DFT results

[MACE-MPA-0 (machine-learned potential)] SrHfO3 (space group Cmcm, No. 63), -0.5% uniaxial strain parallel to [100]: strain energy = 0.280 meV per atom, uniaxial tensile stress (negative in compression) = -1.296 GPa